| Crystal | Space group | Case | Method | Formation energy [eV/atom] |
|---|---|---|---|---|
| ScBiS₃ | P1̄, No. 2 | ordered P1̄ structure with 58% unlike-atom pairs | r2SCAN | -1.27 |